DFT results

## Al$_{7}$Cu$_{4}$GaNi$_{4}$ (P$\bar{4}$3m, no. 215), neutral Cu-site vacancy
r2SCAN results
M$_{tot}$(with vacancy) − M$_{tot}$(pristine): 0.00 μ_B

## Na$_{16}$O$_{32}$TeW$_{7}$ (P$\bar{4}$3m, no. 215), neutral O-site vacancy
r2SCAN results
M$_{tot}$(with vacancy) − M$_{tot}$(pristine): 0.00 μ_B